DFT results

clean Pt(111), ordered monolayer of the amine C8H19N (R-NH2 → RNH2*, R = octyl) / BEEF-vdW on rev-vdW-DF2 geometries (remark: not checked against measurements; a small difference, which magnifies errors) / reaction energy per additional molecule as coverage goes from 3.75 to 4.28 nm⁻² (negative if favourable): -0.6 eV / reaction energy per additional molecule as coverage goes from 4.28 to 5.00 nm⁻² (negative if favourable): -0.1 eV